Computed values

* polar orthorhombic (Pca21) HfO2 with Ce on 3.12% of the cation sites, stress-free, one quasi-random Hf31CeO64 cell, uniform polarization reversal through the tetragonal structure: r2SCAN+rVV10 (remark: this method missed its lab check; real films switch at far lower fields) intrinsic Ec from the steepest slope of the path (forward) 18.0 MV/cm, intrinsic coercive field for backward switching, from the steepest slope of the energy path 18.3 MV/cm
* hydroxylated monoclinic ZrO2(-111), with 4.5 bridging OH per nm², after replacing 4.5 OH per nm² by F, 1.33 nm² cell: r2SCAN+rVV10 (remark: from a provisional projection) initial-state average ICOHP of the back bonds to O left unbroken, for surface Zr that gains 1 added F neighbors -3.98 eV, final-state average ICOHP of the unbroken back bonds to O of surface Zr atoms having 1 added F neighbours -4.02 eV
* rutile SnO2 in P42/mnm, vacancy of Sn next to interstitial H, charge -3, C1 but nearly Cs symmetry, local vibrational mode: the 2nd highest of 3 found about its light atoms, a bend or wag of H across its bond to O: HSE06 at r2SCAN's lattice (remark: further local modes may be missing) wave number within the harmonic approximation 1123 cm⁻¹
* Ir(111)-mediated dissociation Si(CH3)(OC(CH3)(CHC(CH3)(O)))_ad → SiOC(CH3)(CHC(CH3)(O))_ad + CH3_ad: RPBE//rev-vdW-DF2 (remark: not checked against measurements) reaction energy relative to isolated adsorbed species, without coadsorbate interactions 0.89 eV
* the reaction HCHO* → CH2* + O* on Ru(0001): RPBE//rev-vdW-DF2 (remark: not checked against measurements) reaction energy relative to isolated adsorbed species, without coadsorbate interactions -1.02 eV
* clean Mo(110), surface Mo atom (bonded to 10 Mo, and to N of the adsorbate; 0.1 Å above the adsorbate-free surface's top heavy atom; one of 2 alike) beside intact adsorbed SiMe2(NMe2)2, coverage 0.89 per nm²: RPBE ΔSCF on r2SCAN+rVV10 geometries (remark: its lab check passed, but had no case like this; at best metastable, as a reacted form is lower) Mo 3d5/2 XPS peak position on a Fermi-referenced binding-energy scale calibrated with one measured line 227.77 eV, Mo 3d5/2 CLS relative to the substrate component -0.13 eV
* unimolecular decomposition of Ta(O)H2(g) to Ta(O)H(g) and H(g): r2SCAN-D4//ωB97X-D3(BJ) (remark: not checked against measurements; a ground state's spin is unsure) bond dissociation energy at 0 K 3.22 eV
* gaseous Ga(NHMe), name: (methylamido)gallium: ωB97M-V//ωB97X-D3(BJ) (remark: not checked against measurements) adiabatic ionization energy 7.80 eV
* bare wurtzite ZnO(10-10), ordered monolayer of the phosphonic acid C18H39O3P (R-PO(OH)2 → RPO3H* + H*, R = octadecyl, H* on a surface anion), 2.39 molecules per nm², 2 per cell: rev-vdW-DF2 (remark: this kind of calculation missed its lab check; such changes were mostly too negative; protons moved, so the layer isn't quite the equation's product) Φ_coated − Φ_uncoated (step in E_vac at zero band bending) -0.36 eV
* N2O adsorbed on bare W(110), coverage 0.88 per nm², intact: r2SCAN+rVV10 (remark: at best metastable, as a reacted form is lower in r2SCAN+rVV10) surface deformation energy 0.41 eV, adsorbate strain energy (distortion/interaction analysis) 5.54 eV, ΔE_int of the deformed adsorbate and slab -8.95 eV, non-local van der Waals contribution to the adsorption energy -0.31 eV, ΔE_ZPE on adsorption -0.03 eV, maximum adsorbate vibrational wavenumber (harmonic approximation) 912 cm⁻¹
* InGaZnO4 (amorphous), Ga atom (bonded to 4 O; 3.51 Å from the defect) at an O vacancy (charge +2; the missing O was bonded to 2 In and 1 Zn; nearest metals In at 1.9 Å, In at 2.3 Å, Zn at 2.4 Å, Ga at 3.4 Å and Ga at 3.5 Å): r2SCAN (remark: such values missed their lab check; a learned potential made the glass; includes a lasting rearrangement of the glass; the sign means little, as η is near 1) ⁷¹Ga QCC (C_Q) -13.2 MHz, electric field gradient asymmetry parameter 0.90
* Mo-doped polar orthorhombic (Pca2_1) ZrO2 with Mo on 12.5% of the cation sites and compensating vacancies on 6.25% of the cation sites, stress-free, one quasi-random Zr26Mo4O64 cell, uniform polarization reversal with oxygen crossing the cation planes, through Pbcm: r2SCAN+rVV10 (remark: this method missed its lab check; real films switch at far lower fields) intrinsic Ec from the steepest slope of the path (forward) 25.5 MV/cm, intrinsic coercive field for backward switching, from the steepest slope of the energy path 21.4 MV/cm
* all-amorphous HfO2-on-In3GaZn2O8 stack, Zn atom (bonded to 4 O at 1.88 to 2.03 Å; 1.3 Å into the amorphous HfO2 from the interface) in a stack: HSE06 (remark: one small model of the interface) IAO-derived net atomic charge q(Zn) in the ground state 1.52 e
* SiCl2 adsorbed on Si-terminated IrSi(011) (axes b < a < c): optB88-vdW//rev-vdW-DF2 (remark: the same calculation in rev-vdW-DF2 missed its lab check on binding energies; some starts fell apart, so it may be short-lived) harmonic Gibbs free energy of adsorption at 10 Pa and 200 °C -1.63 eV, harmonic Gibbs free energy of adsorption at 10 Pa and 300 °C -1.37 eV, harmonic Gibbs free energy of adsorption at 10 Pa and 400 °C -1.11 eV
* gaseous CoCp(CO), name: carbonyl(cyclopentadienyl)cobalt: ωB97M-V//ωB97X-D3(BJ) (remark: not checked against measurements; the double hybrid and the other functionals disagree; spin-contaminated; an electronic state is unsure) vertical first electron affinity 0.36 eV
* the aqueous cleavage of the Si-Si bond of SiF2-Si on an edge of a ten-atom cage cut from silicon and capped with H, as on a (100) face (a cluster model of silicon) by HF, 3 further explicit waters, etchant at 1 mol/L, associative path: ωB97M-V/SMD//B3LYP-D4 (remark: this method missed its lab check) Gibbs free energy of the reactant complex relative to the separated reactants at 25 °C 33.0 kJ mol⁻¹, free energy of the adduct intermediate relative to the isolated reactants at 25 °C 16.8 kJ mol⁻¹, Gibbs free energy of TS2 (Si–Si cleavage with 2 H transfers) relative to the separated reactants at 25 °C 58.2 kJ mol⁻¹, ΔG(separated reactants → product complex) at 25 °C -78.3 kJ mol⁻¹
* gaseous GaHF, name: fluorohydridogallium: ωB97X-D3(BJ) Hirshfeld charge of the gallium atom 0.42 e, Hirshfeld charge of the hydrogen atom -0.09 e, Hirshfeld charge of the fluorine atom -0.33 e, Hirshfeld spin on Ga 0.74, Hirshfeld spin on H 0.19, Hirshfeld spin on F 0.07
* gaseous CH3OCH2CH(O)CH3: ωB97M-V//ωB97X-D3(BJ) (remark: not checked against measurements) adiabatic electron affinity (AEA) 1.92 eV
* a-In–Ga–Zn–O with cation ratio In:Ga:Zn = 2:1:2, O atom (bonded to 1 In, 1 Ga and 1 Zn at 1.83 to 2.08 Å), defect-free, quenched sample 1: LAK on r2SCAN geometries (remark: such values missed their lab check; a learned potential made the glass) ¹⁷O quadrupole coupling constant (C_Q) 4.94 MHz
* amorphous In-Ga-Zn oxide (In:Ga:Zn = 3:1:2), Zn atom (bonded to 5 O; to 4 O without the defect; 1.85 Å from the defect) at an O vacancy (charge +2; the missing O was bonded to 3 In and 1 Zn; nearest metals Zn at 1.9 Å, In at 1.9 Å, In at 2.6 Å, In at 2.9 Å and In at 3.0 Å): LAK on r2SCAN geometries (remark: such values missed their lab check; a learned potential made the glass) ⁶⁷Zn quadrupole coupling C_Q (eQV_zz/h) 25.7 MHz
* Si(110) with a single hydrogen atom chemisorbed on each first-layer silicon atom, etch step (*Si)(*SiH)2SiH + H2O(g) + H2O(g) → (*Si)(*SiH)2Si(OH) + H2(g) + H2O(g) (H2O replacing H, with a second H2O as the proton's relay), 1.25 nm² cell: RPBE//r2SCAN+rVV10 (remark: not checked against measurements) simultaneous adsorption energy of both reactant molecules (below zero when bound) -0.09 eV, net energy change from isolated reactants to isolated products -0.37 eV, ΔE (separated reactants → adsorbed products) -0.41 eV, total desorption energy of the two gaseous products 0.04 eV
* BaOs4Sb12 skutterudite, r2SCAN structure: r2SCAN + spin-orbit coupling mean Fermi velocity vF 1.97 ×10⁵ m/s
* the Σ11 (113)[1-10] symmetric tilt grain boundary in fcc Cu, pulled along its normal at 0 K with the lateral lattice held, 22-site bicrystal 2.5 Å across at its narrowest with boundaries 12 Å apart, 450 eV cutoff: r2SCAN mean lateral stress (at the highest normal stress, tension positive) 14.0 GPa, shear stress on the boundary plane (at the highest normal stress) 0.0 GPa
* beryllium telluride in F-43m, no. 216, three-layer twin on (111), both faces together, repeated every 59 Å: HSE06 on r2SCAN geometries (remark: not checked against measurements) calculated band gap of the perfect crystal 2.690 eV
* amorphous indium gallium oxide with an atomic In:Ga ratio of 1:2, O atom (bonded to 1 In and 2 Ga at 1.81 to 2.07 Å), defect-free, quenched sample 2: r2SCAN with semicore states (remark: such values missed their lab check; a learned potential made the glass; the sign means little, as η is near 1) ¹⁷O quadrupole coupling constant (C_Q) 5.08 MHz
* surface reaction TiCl2* → TiCl* + Cl* on the Al-terminated γ-TiAl(110) surface: harmonic transition-state theory on r2SCAN+rVV10//rev-vdW-DF2 (remark: the same calculation in rev-vdW-DF2 missed its lab check on barriers; the energy of spin polarization is rev-vdW-DF2's; the slab's lower magnetic state isn't used) decadic logarithm of the forward rate coefficient in s⁻¹ at 200 °C 1.7, decadic logarithm of the forward rate coefficient in s⁻¹ at 300 °C 3.6, decadic logarithm of the forward rate coefficient in s⁻¹ at 400 °C 4.9, lg(k_rev/s⁻¹) at 300 °C, site-normalised, unit coverages 11.1
* β-Si3N4(0001) terminated with 6.0 NH2 and 6.0 NH groups per nm², reaction Hf-N-H* + AlMe3 → Hf-N-AlMe2* + CH4 (next cycle's ligand exchange; following N-H* + HfCl4 → N-HfCl3* + HCl and then N-HfCl3* + NH3 → N-HfCl2(NH2)* + HCl and then N-HfCl2(NH2)* + NH3 → N-HfCl(NH2)2* + HCl and then N-HfCl(NH2)2* + NH3 → N-Hf(NH2)3* + HCl; the grafted Hf is bonded to one N and two NH2 of the surface), 1.50 nm² cell: r2SCAN+rVV10 (remark: this method missed its lab check on barriers) Ea from the adsorbed state 1.29 eV, apparent activation energy (TS relative to the separated reactants) -0.65 eV, reverse reaction barrier relative to the adsorbed product state 1.85 eV
* cyclo[CCCHCHCHCH] adsorbed on Al-terminated Al3Ti(110): optB88-vdW//rev-vdW-DF2 (remark: the same calculation in rev-vdW-DF2 missed its lab check) ΔEf [CH4(g)/H2(g) reference] 6.68 eV
* the aqueous cleavage of the Ga-P bond of Ga(OH)2(H2O)-PH2 (a cluster model of GaP) by HF, 6 further explicit waters, etchant at 1 mol/L, a path on which the metal first binds the new group: ωB97M-V/C-PCM//B3LYP-D4 (remark: this method missed its lab check; the change with temperature is unreliable; the metal has fewer neighbors than in many solids, so may react far more easily than its film; the metal may hold too few waters; ωB97M-V's barriers on metals are below measured ones) log10 of the Eyring rate constant per bond (s⁻¹) at 80 °C and 1 M etchant 1.4
* gaseous PO2H, name: hydridodioxophosphorus: binary-encounter-Bethe (BEB) theory on Hartree-Fock orbitals with an ωB97M-V threshold (remark: not checked against measurements) total electron-impact ionization cross section at 200 eV 4.57 Å², total electron-impact ionization cross section at 500 eV 2.84 Å², total electron-impact ionization cross section at 1000 eV 1.76 Å²
* Pt5TlSi in P4/mmm, no. 123, r2SCAN structure: r2SCAN + Boltzmann transport with a constant relaxation time (remark: this method missed its lab check on Hall coefficients for a constant mean free path) weak-field ordinary Hall coefficient at 295 K with the magnetic field along the a axis 5.25 ×10⁻¹⁰ m³/C, ordinary part of the weak-field Hall coefficient at 295 K for H//c (RH < 0 if electron-like) 2.10 ×10⁻¹⁰ m³/C, ordinary RH at 295 K (low-field limit, directional average, negative if electron-like) 4.20 ×10⁻¹⁰ m³/C
* In2O3 (amorphous), O atom (bonded to 4 In at 2.12 to 2.47 Å), defect-free, quenched sample 2: r2SCAN with semicore states (remark: such values missed their lab check; a learned potential made the glass) ¹⁷O quadrupole coupling constant (C_Q) 2.98 MHz